Calculated properties

W2Al (P42/mnm)
functional: r2SCAN
average volume per atom: 15 A^3/atom

Cs₂V₅O₁₃ (#107)
functional: r2SCAN
average volume per atom: 18 A^3/atom

Ti₂Zn₂In (#65)
functional: r2SCAN
average volume per atom: 17 A^3/atom

Ca₂PbSnTe₄ (#119)
functional: HSE06
average volume per atom: 33 A^3/atom

CaPb₂Bi₂ (#63)
functional: r2SCAN
average volume per atom: 31 A^3/atom

Y(OH)₂Cl (#11)
functional: r2SCAN+rVV10
average volume per atom: 12 A^3/atom

RbCu₂Br₃ (#63)
functional: r2SCAN+rVV10
average volume per atom: 27 A^3/atom

PrMnO₄ (#141)
functional: r2SCAN+U
average volume per atom: 15 A^3/atom